{"compound": "Y3Mg2VS8", "space_group": "R-3m", "system": "at 300 K", "method": "DFT (r2SCAN)", "lattice contribution to the thermal conductivity parallel to a [W/(m K)]": 5.6, "lattice thermal conductivity along the b axis [W/(m K)]": 5.6, "c-axis phonon thermal conductivity kph [W/(m K)]": 5.2}
{"compound": "Nb3TiLaBa4O15", "space_group": "P3m1", "method": "DFT (r2SCAN)", "Kurtz–Perry effective second-harmonic generation coefficient dKP [pm/V]": 0.55, "largest second-harmonic generation d coefficient for all-parallel polarisations [pm/V]": 0.70, "Miller's ratio [pm/V]": 0.009}
{"compound": "half-Heusler TaFeSb", "space_group": "F-43m", "method": "DFT (r2SCAN)", "largest thickness-shear coupling k² [%]": 8.9, "maximum effective transverse piezoelectric coefficient e31,f [C/m2]": 2.03, "maximum harvesting FOM (e31,f)²/(ε_0ε_r) [GPa]": 13.0}
{"compound": "Bi2Te2S", "space_group": "R3m", "method": "r²SCAN+rVV10 and r²SCAN", "elastic modulus c11 [GPa]": 76.9, "elastic modulus c12 [GPa]": 24.3, "elastic modulus c13 [GPa]": 20.3, "elastic modulus c33 [GPa]": 34.9, "elastic modulus c44 [GPa]": 19.8, "elastic modulus c14 [GPa]": -10.2}